First-principles data

formula	space group	theory	result
TaNbMo	Fmm2, no. 42	r2SCAN	E$_{f}$ -0.07 eV/atom
Ni$_{2}$CoSe$_{4}$	C2/m, no. 12	r2SCAN	K$_{0}$ 85 GPa